| compound | space group | case | method | density of states within about 0.2 eV of the Fermi energy [states/eV per atom] |
|---|---|---|---|---|
| Ti2PtSi2 | P4/mbm | (1 0 0)-oriented surface, slab thickness = 9.3 Å | PBEsol | 0.840 |